When orthorhombic Ag$_2$ZnSiS$_2$Se$_2$ in Fmm2 is calculated with PET-OMAD-S (machine-learned potential), the Hill shear modulus is 20.83 GPa, the VRH Young's modulus is 56.46 GPa, the VRH Poisson's ratio is 0.355, the longitudinal wave speed c$_L$ in a polycrystal is 4.285 km/s, the transverse wave speed c$_T$ in a polycrystalline solid is 2.029 km/s and the Debye temperature from elastic constants is 243.3 K.
We ran PBEsol+D3 on HgZn5S5Se in P3m1 and found that its effective mass of electrons is 0.13 m_0.
We ran HSE06 on trigonal Cs$_2$KYNb$_2$O$_8$ in P3m1 and found that its calculated band gap is 5.96 eV.
We ran BEEF-vdW on rhombohedral CdGa$_4$Bi$_4$Se in R3m (remark: doubtful: it includes the strain energy of another functional's geometry) and found that its E$_{form}$ is -0.09 eV/atom.
When trigonal Bi$_4$As$_2$Se$_3$ in P$\bar{3}$m1 (uniaxial [1$\bar{1}$00] strain of -3%) is calculated with HSE06+D3, the V/N is 27.6 Å3/atom.
We ran mBEEF on hexagonal Y$_2$In in P6$_3$/mmc (uniaxial [1$\bar{1}$00] strain of +2.4%) and found that its average DOS within approximately ±0.2 eV of the Fermi level is 1.271 states/eV per atom.
We ran r²SCAN on MgZn2SeTe2 in P3m1 and found that its E$_{form}$ is -0.77 eV/atom.
As measured, SrNb2O6 (P21/c) has a static permittivity of 20.1 (ceramic, at 6.5 GHz). When monoclinic strontium metaniobate in C2/m is calculated with r²SCAN, the low-frequency dielectric constant is 14.6.